Calculated properties

With GGA-PBEsol, we obtain for the C49 titanium disilicide (001) surface (film 5.3 angstroms in thickness) a ⟨dNN⟩ of 2.480 angstrom, a slab thickness between the outermost nuclei of 3.754 angstrom and a shortest interatomic contact of 2.377 angstrom.

With PBE+D3, we obtain for a substitutional Cl impurity at the Se site (site 1 of 3) in Ga3InSe3S (P3m1, #156) (1 of 12 replaced) (remark: doubtful: it includes the strain energy of another functional's geometry) a substitution energy E_sub of 0.62 eV.

With HSEsol, we obtain for Hf3TiO8 (hafnium titanium oxide) (Immm, #71) a calculated E_gap of 4.23 eV.

Calculations on the (11-20) surface of Al2NP (P3m1) (3.4 Å film) with vdW-DF-C09 yield a CBM depth below vacuum of 3.02 eV.